hydrogen-passivated (2×1) reconstruction of the silicon (001) surface, outside the reaction site, reaction H2Se(g) → SeH* + H* (dissociative adsorption) at the two atoms of one dimer (bare Si and bare Si), surface cell area 2.36 nm² by HSE06-D3(BJ)//r2SCAN+rVV10 (remark: not checked against measurements) => adsorption energy of the reactant before it reacts (negative values mean binding) -0.92 eV, E(product) − E(separated reactants) -2.94 eV
SiO<sub>2</sub>(101) (α-cristobalite, 4.9 F/nm²), etch step (*O)2SiF2 + H2O(g) → (*O)SiF2(OH) + *OH (H2O breaking the Si-O back bond; once the site has reacted with 1 HF), 1.63 nm² supercell by HSE06-D3(BJ)//r2SCAN+rVV10 (remark: not checked against measurements) => ΔE<sub>ads</sub> prior to reaction (< 0 when bound) -0.23 eV, energy change on forming the product from the separated reactants 0.03 eV, ΔE<sub>rxn</sub> (separated reactants → product, best site found) -0.26 eV
otherwise H-passivated 4H-SiC(000-1) surface with bilayer-high steps, reaction SiCl2(g) → SiCl2* (addition to dangling bonds; the Si atom bridges the two sites) at an atom of a step's edge and a top atom bonded to it (bare Si and bare C), surface cell area 2.62 nm² by RPBE//r2SCAN+rVV10 (remark: not checked against measurements; one of the step's bonds has already formed) => adsorption energy of the reactant before it reacts (negative values mean binding) -1.01 eV
clean Si(001)-2×1, reaction Si3H8(g) → SiH(SiH3)2* + H* (dissociative adsorption; SiH(SiH3)2 goes to the Ge atom and H to the Si atom) at neighbouring atoms of two dimers in one row (bare Si and bare Ge), 2.36 nm² cell by r2SCAN+rVV10 (remark: not checked against measurements) => adsorption energy of the reactant before it reacts (negative values mean binding) -0.76 eV
β-Si3N4(0001) with 6.0 NH2 and 6.0 NH per nm², reaction N-H* + Si(OEt)4 → N-Si(OEt)3* + EtOH (first ligand exchange), 1.50 nm² cell by r2SCAN+rVV10 (remark: not checked against measurements) => adsorption energy of the reactant before it reacts (negative values mean binding) -0.85 eV, net reaction energy including product desorption, from separated reactants to separated products -0.12 eV, reaction energy from separated reactants to separated products, best site found -0.24 eV, reaction energy from separated reactants to adsorbed products, before desorption -0.42 eV, product desorption energy 0.30 eV
GaAs(100)-(2×2), ending in As dimers with one H each, etch step *AsH + HF(g) → F (on 2 Ga) + *AsH-H (HF splitting its H-F bond), surface unit cell of 1.28 nm² by rev-vdW-DF2//r2SCAN+rVV10 (remark: not checked against measurements) => ΔE<sub>ads</sub> before reaction (negative if bound) -0.26 eV, energy of the product relative to the separated reactants -0.27 eV
Ge(110) surface with all other surface sites capped by H, reaction Si2H6(g) → SiH3* + SiH3* (dissociative adsorption) at two bonded surface atoms (bare Ge and bare Ge), surface cell area 1.36 nm² by HSE06-D3(BJ)//r2SCAN+rVV10 with a ωB97M-V cluster correction (remark: not checked against measurements) => adsorption energy of the reactant before it reacts (negative values mean binding) -0.50 eV, E(product) − E(separated reactants) -2.18 eV
Si<sub>0.25</sub>Ge<sub>0.75</sub>(001)-(2×1), clean surface, reaction SiH2Cl2(g) → SiHCl2* + H* (dissociative adsorption) at the two atoms of one dimer (bare Si and bare Si), surface cell area 2.51 nm² by HSE06-D3(BJ)//r2SCAN+rVV10 (remark: not checked against measurements; one random arrangement of the alloy) => adsorption energy of the reactant before it reacts (negative values mean binding) -0.58 eV, E(product) − E(separated reactants) -2.45 eV
β-ZrF<sub>4</sub>(100) slab, ligand transfer F* + BCl3 → Cl* + BFCl2, which hands Cl to a top Zr atom (originally bonded to 6 F; already with 2 Cl in place of as many F), surface unit cell of 1.54 nm² by RPBE//r2SCAN+rVV10 (remark: not checked against measurements) => ΔE<sub>ads</sub> before reaction (negative if bound) 0.51 eV, reaction energy from the separated reactants to the adsorbed products, before desorption 1.36 eV
fluorinated monoclinic HfO2(-111), with 18.3 F per nm², ligand transfer F* + AlCl(CH3)2 → CH3* + AlFCl(CH3), which hands CH3 to a top Hf atom (originally bonded to 5 F and 3 O; already with 1 CH3 in place of as many F), 1.31 nm² cell by RPBE//r2SCAN+rVV10 (remark: not checked against measurements; the starting surface has a lower form; the surface is metastable, as it has a lower form) => ΔE<sub>ads</sub> before reaction (negative if bound) -0.03 eV, net reaction energy including product desorption, relative to the separated reactants, for the lowest-energy surface form found 0.94 eV
hydroxylated hexagonal La2O3(0001), with 10.0 OH per nm², reaction O-H* + HfCl4 → O-HfCl3* + HCl (first ligand exchange), 1.20 nm² cell by RPBE//r2SCAN+rVV10 (remark: not checked against measurements; other bonds change too) => adsorption energy of the reactant before it reacts (negative values mean binding) -1.84 eV, net reaction energy including product desorption, from separated reactants to separated products -0.83 eV, reaction energy from separated reactants to adsorbed products, before desorption -1.00 eV, product desorption energy 0.17 eV
bare α-Al2O3(0001), ligand transfer O* + SO2Cl2 → O-SO2Cl* + Cl*, which hands Cl to a top Al atom (originally bonded to 3 O), 1.37 nm² cell by HSE06-D3(BJ)//r2SCAN+rVV10 (remark: not checked against measurements) => ΔE<sub>ads</sub> before reaction (negative if bound) -1.29 eV, energy of the product relative to the separated reactants -2.78 eV
AlN(000-1) with adsorbed H, reaction Al(CH3)3(g) + H* → Al(CH3)2* + CH4(g) (exchange with a surface group; the molecule's C atom bonds to the surface group's H atom, and the rest of the molecule stays on the surface) at a surface N atom, H on 3 of every 4 surface atoms, 1.00 nm² slab cell by RPBE//r2SCAN+rVV10 (remark: not checked against measurements) => adsorption energy of the reactant before it reacts (negative values mean binding) -0.94 eV, net reaction energy including product desorption, from separated reactants to separated products -0.97 eV, reaction energy from separated reactants to adsorbed products, before desorption -0.93 eV, product desorption energy -0.05 eV